Relaxed structures from a DFT study of W(CO)6 adsorbed on fluorinated rutile SnO2(110), with 4.7 terminal F and 4.7 bridging F per nm²

They can include metastable forms and reference structures, such as a clean host or a free molecule. Learned potentials proposed many of the starting structures, and made any amorphous part.

A slab (C6F24O90Sn48W, net moment 0.1 μB), relaxed in r2SCAN+rVV10 with the first 78 atoms held:
169
Lattice="11.7086 0 0 4.0184 10.9974 0 0 0 35" pbc="T T F"
F 2.622 1.834 5.001
F 5.241 3.667 5.001
F 7.865 5.499 5.001
F 10.487 7.33 5.001
F 13.108 9.16 5.001
F 4.019 10.996 5
F 7.162 0.92 5.77
F 9.783 2.751 5.77
F 12.404 4.586 5.769
F 3.317 6.419 5.77
F 5.939 8.251 5.77
F 8.559 10.085 5.769
Sn 11.705 0.003 6.897
Sn 2.618 1.837 6.897
Sn 5.239 3.67 6.898
Sn 7.86 5.502 6.898
Sn 10.481 7.336 6.897
Sn 13.102 9.168 6.897
O 9.626 0.186 7.003
O 4.697 1.655 7.011
O 12.247 2.019 7.004
O 7.318 3.487 7.01
O 3.159 3.853 7.006
O 9.939 5.321 7.011
O 5.781 5.686 7.006
O 12.559 7.154 7.012
O 8.402 7.519 7.005
O 3.473 8.987 7.01
O 11.023 9.352 7.005
O 6.094 10.82 7.011
Sn 5.851 0.004 7.1
Sn 8.472 1.837 7.101
Sn 11.093 3.67 7.098
Sn 13.714 5.503 7.1
Sn 4.627 7.336 7.1
Sn 7.248 9.169 7.099
O 7.161 0.921 8.353
O 9.782 2.755 8.352
O 12.402 4.587 8.352
O 3.316 6.42 8.352
O 5.937 8.254 8.352
O 8.558 10.087 8.352
O 11.704 0.006 8.982
O 2.617 1.838 8.983
O 5.239 3.671 8.984
O 7.86 5.503 8.984
O 10.481 7.336 8.983
O 13.102 9.17 8.983
Sn 1.308 0.92 10.277
Sn 3.929 2.753 10.277
Sn 6.55 4.586 10.278
Sn 9.171 6.419 10.278
Sn 11.792 8.252 10.277
Sn 14.413 10.085 10.277
O 9.217 0.771 10.363
Sn 7.162 0.921 10.416
O 5.106 1.071 10.364
O 11.839 2.604 10.364
Sn 9.783 2.753 10.415
O 7.727 2.903 10.363
O 2.751 4.437 10.364
Sn 12.404 4.586 10.414
O 10.348 4.736 10.364
O 5.373 6.27 10.362
Sn 3.317 6.42 10.415
O 12.969 6.569 10.362
O 7.994 8.103 10.363
Sn 5.938 8.252 10.415
O 3.882 8.402 10.363
O 10.614 9.936 10.362
Sn 8.559 10.085 10.415
O 6.503 10.235 10.362
O 11.706 0.004 11.594
O 2.618 1.837 11.595
O 5.239 3.671 11.595
O 7.86 5.504 11.595
O 10.482 7.336 11.595
O 13.102 9.169 11.594
O 7.163 0.922 12.457
O 9.784 2.755 12.458
O 12.404 4.588 12.459
O 3.316 6.42 12.459
O 5.936 8.252 12.459
O 8.557 10.084 12.456
Sn 11.705 0.005 13.63
Sn 2.618 1.838 13.631
Sn 5.238 3.67 13.631
Sn 7.86 5.503 13.631
Sn 10.481 7.335 13.629
Sn 13.103 9.17 13.628
O 9.65 0.155 13.693
O 4.674 1.688 13.694
O 12.271 1.986 13.697
O 7.295 3.521 13.697
O 3.183 3.82 13.696
O 9.916 5.354 13.696
O 5.804 5.652 13.698
O 12.537 7.188 13.699
O 8.425 7.486 13.693
O 3.45 9.02 13.695
O 11.047 9.318 13.695
O 6.071 10.853 13.697
Sn 5.851 0.004 13.763
Sn 8.475 1.839 13.769
Sn 11.094 3.671 13.774
Sn 13.714 5.503 13.774
Sn 4.627 7.336 13.775
Sn 7.246 9.168 13.77
O 7.161 0.92 15.066
O 9.782 2.753 15.077
O 12.404 4.586 15.076
O 3.317 6.419 15.076
O 5.939 8.253 15.077
O 8.56 10.086 15.068
O 11.703 0.005 15.702
O 2.62 1.838 15.703
O 5.238 3.668 15.703
O 7.861 5.506 15.702
O 10.475 7.336 15.699
O 13.105 9.175 15.699
Sn 1.306 0.922 16.946
Sn 6.548 4.589 16.946
Sn 11.794 8.251 16.933
Sn 3.927 2.755 16.955
Sn 9.171 6.419 16.954
Sn 14.414 10.086 16.953
O 9.236 0.737 17.066
Sn 7.161 0.922 17.136
O 5.083 1.103 17.064
O 11.859 2.572 17.064
O 7.701 2.934 17.062
O 2.774 4.404 17.065
O 10.323 4.769 17.064
O 5.396 6.24 17.064
O 12.947 6.602 17.053
O 8.02 8.073 17.067
O 3.859 8.437 17.064
O 10.637 9.904 17.063
Sn 8.558 10.086 17.139
O 6.483 10.27 17.063
Sn 9.782 2.754 17.159
Sn 12.404 4.587 17.158
Sn 3.316 6.42 17.158
Sn 5.937 8.253 17.159
F 11.707 0.006 18.288
F 2.614 1.835 18.287
F 5.243 3.674 18.287
F 7.858 5.502 18.288
F 10.491 7.342 18.283
F 13.094 9.162 18.283
F 7.147 0.912 19.051
F 9.763 2.742 19.063
F 12.397 4.594 19.061
F 3.312 6.428 19.061
F 5.954 8.266 19.063
F 8.575 10.097 19.054
O 4.707 1.658 20.506
O 9.233 7.925 20.886
O 13.058 10.636 20.85
C 5.269 0.887 21.126
C 9.591 8.885 21.381
C 12.039 10.621 21.357
W 10.252 10.561 22.399
C 6.89 1.195 23.45
C 8.515 10.486 23.484
C 11.16 9.307 23.742
O 7.259 2.101 24.038
O 7.551 10.439 24.093
O 11.658 8.618 24.502

A slab (C6F24O90Sn48W), relaxed in r2SCAN+rVV10 with the first 78 atoms held:
169
Lattice="11.7086 0 0 4.0184 10.9974 0 0 0 35" pbc="T T F"
F 2.622 1.834 5.001
F 5.241 3.667 5.001
F 7.865 5.499 5.001
F 10.487 7.33 5.001
F 13.108 9.16 5.001
F 4.019 10.996 5
F 7.162 0.92 5.77
F 9.783 2.751 5.77
F 12.404 4.586 5.769
F 3.317 6.419 5.77
F 5.939 8.251 5.77
F 8.559 10.085 5.769
Sn 11.705 0.003 6.897
Sn 2.618 1.837 6.897
Sn 5.239 3.67 6.898
Sn 7.86 5.502 6.898
Sn 10.481 7.336 6.897
Sn 13.102 9.168 6.897
O 9.626 0.186 7.003
O 4.697 1.655 7.011
O 12.247 2.019 7.004
O 7.318 3.487 7.01
O 3.159 3.853 7.006
O 9.939 5.321 7.011
O 5.781 5.686 7.006
O 12.559 7.154 7.012
O 8.402 7.519 7.005
O 3.473 8.987 7.01
O 11.023 9.352 7.005
O 6.094 10.82 7.011
Sn 5.851 0.004 7.1
Sn 8.472 1.837 7.101
Sn 11.093 3.67 7.098
Sn 13.714 5.503 7.1
Sn 4.627 7.336 7.1
Sn 7.248 9.169 7.099
O 7.161 0.921 8.353
O 9.782 2.755 8.352
O 12.402 4.587 8.352
O 3.316 6.42 8.352
O 5.937 8.254 8.352
O 8.558 10.087 8.352
O 11.704 0.006 8.982
O 2.617 1.838 8.983
O 5.239 3.671 8.984
O 7.86 5.503 8.984
O 10.481 7.336 8.983
O 13.102 9.17 8.983
Sn 1.308 0.92 10.277
Sn 3.929 2.753 10.277
Sn 6.55 4.586 10.278
Sn 9.171 6.419 10.278
Sn 11.792 8.252 10.277
Sn 14.413 10.085 10.277
O 9.217 0.771 10.363
Sn 7.162 0.921 10.416
O 5.106 1.071 10.364
O 11.839 2.604 10.364
Sn 9.783 2.753 10.415
O 7.727 2.903 10.363
O 2.751 4.437 10.364
Sn 12.404 4.586 10.414
O 10.348 4.736 10.364
O 5.373 6.27 10.362
Sn 3.317 6.42 10.415
O 12.969 6.569 10.362
O 7.994 8.103 10.363
Sn 5.938 8.252 10.415
O 3.882 8.402 10.363
O 10.614 9.936 10.362
Sn 8.559 10.085 10.415
O 6.503 10.235 10.362
O 11.706 0.004 11.594
O 2.618 1.837 11.595
O 5.239 3.671 11.595
O 7.86 5.504 11.595
O 10.482 7.336 11.595
O 13.102 9.169 11.594
O 7.161 0.92 12.47
O 9.773 2.747 12.462
O 12.404 4.587 12.454
O 3.326 6.427 12.461
O 5.939 8.254 12.469
O 8.559 10.086 12.467
Sn 11.706 0.004 13.627
Sn 2.619 1.838 13.627
Sn 5.24 3.671 13.631
Sn 7.859 5.504 13.631
Sn 10.48 7.336 13.627
Sn 13.102 9.17 13.627
O 9.649 0.154 13.716
O 4.673 1.69 13.721
O 12.27 1.988 13.708
O 7.295 3.521 13.717
Sn 11.085 3.665 13.747
O 3.184 3.822 13.71
O 9.916 5.352 13.71
Sn 2.014 5.509 13.747
O 5.804 5.653 13.717
O 12.538 7.186 13.709
O 8.426 7.484 13.72
O 3.45 9.02 13.716
O 11.047 9.317 13.72
O 6.071 10.855 13.72
Sn 5.85 0.004 13.782
Sn 8.469 1.835 13.785
Sn 4.631 7.339 13.784
Sn 7.249 9.17 13.782
O 12.404 4.587 15.047
O 7.162 0.923 15.102
O 9.791 2.761 15.094
O 3.308 6.414 15.093
O 5.937 8.252 15.101
O 8.559 10.086 15.096
O 11.701 0.013 15.711
O 2.611 1.853 15.715
O 5.236 3.68 15.72
O 7.863 5.495 15.72
O 10.488 7.322 15.716
O 13.107 9.162 15.711
Sn 1.313 0.915 16.947
Sn 11.786 8.26 16.948
Sn 3.933 2.749 16.955
Sn 6.55 4.587 16.968
Sn 9.166 6.425 16.955
Sn 14.413 10.086 16.95
O 9.248 0.748 17.109
O 5.083 1.104 17.098
O 11.876 2.586 17.129
O 7.714 2.941 17.121
O 2.755 4.399 17.126
Sn 12.404 4.587 17.072
O 10.344 4.775 17.127
O 5.385 6.234 17.12
O 12.932 6.589 17.129
O 8.015 8.071 17.098
O 3.851 8.427 17.109
O 10.636 9.904 17.094
O 6.481 10.268 17.094
Sn 7.162 0.92 17.179
Sn 9.782 2.754 17.169
Sn 3.317 6.421 17.168
Sn 5.938 8.254 17.179
Sn 8.559 10.086 17.174
F 11.707 0.002 18.296
F 2.606 1.854 18.323
F 5.228 3.673 18.315
F 7.871 5.502 18.316
F 10.493 7.322 18.324
F 13.1 9.173 18.296
F 7.184 0.927 19.089
F 9.886 2.813 19.102
F 12.405 4.587 19.101
F 3.214 6.361 19.102
F 5.915 8.248 19.089
F 8.559 10.086 19.084
O 12.126 1.401 20.658
C 12.186 2.531 20.707
C 12.633 6.638 20.709
O 12.691 7.769 20.661
O 3.851 4.036 21.084
O 9.262 5.13 21.098
C 2.739 4.244 21.152
C 10.375 4.923 21.163
W 12.412 4.584 21.292
C 12.055 3.497 22.942
C 12.778 5.667 22.942
O 11.843 2.962 23.933
O 12.996 6.201 23.933
